First-principles data

Compound & Symmetry & System & Method & Remark & Result \\
\hline
NaNdSe$_{2}$ (11$\bar{2}$0) & R$\bar{3}$m & 6.3 Å thick film & DFT-PBEsol & - & CBM depth below vacuum 3.9 eV \\
Ca$_{2}$Ga$_{3}$Ru (10$\bar{1}$0) & P6$_{3}$/mmc & 4.7 Å thick film & MS-B86bl & doubtful: it includes the strain energy of another functional's geometry & specific surface energy 0.8 J m-2 \\
IrCoAg$_{2}$Te$_{4}$ & P2/m & - & DFT (r2SCAN) & - & atomic volume 26 Å^3/atom \\
Ga8AsSb7 & P2 & neutral As-on-Ga antisite (site 2 of 4), 32-atom cell & DFT-PBEsol & - & calculated energy separation between the highest filled and lowest empty states 0.000 eV \\
AlCu & P21/m & - & vdW-DF-C09 & - & D(E) averaged from about 0.2 eV below to about 0.2 eV above E$_{F}$ 0.255 states/eV per atom; average band velocity magnitude at E$_{F}$ 10.13 10⁵ m/s \\
AgAl$_{15}$Ni$_{2}$Ti$_{3}$ & Cm & - & rev-vdW-DF2 & - & D(E) averaged from about 0.4 eV below to about 0.4 eV above E$_{F}$ 0.517 states/eV per atom \\
B2 RuTi & - & substitutional cadmium impurity at the titanium site (Cd$_{Ti}$), site fraction 1/16 & MS-PBEl & doubtful: it includes the strain energy of another functional's geometry & substitutional energy 2.3 eV \\
Ge$_{3}$Y$_{5}$ & Fmmm & neutral hydrogen interstitial defect (H$_{i}$), in the yttrium-rich limit, using a cell of 32 atoms & DFT-PBEsol & - & formation energy -1.2 eV \\
Hf2Nb2CN3 & P4/mmm & neutral N vacancy (next to 4 Hf and 2 Nb), 32-atom cell, from the pure elements & r²SCAN+SOC & doubtful: it includes the strain energy of another functional's geometry & formation energy 2.8 eV \\
ordered NbSe$_{1.5}$Te$_{0.5}$ & P$\bar{6}$m2 & substitutional arsenic impurity at the tellurium site (As$_{Te}$), site fraction 1/6 & r²SCAN+D3(BJ) & - & D(E) averaged from about 0.4 eV below to about 0.4 eV above E$_{F}$ 0.747 states/eV per atom \\
Si (silicon) & P222$_{1}$ & substitutional boron impurity (B$_{Si}$) (site 7 of 7), site fraction 1/36 & DFT (LDA) & doubtful: it includes the strain energy of another functional's geometry & substitutional energy 1.1 eV \\
B$_{2}$MoSc (010) & Amm2 & 4.9 Å thick film & rev-vdW-DF2 & - & vacuum work function 3.7 eV \\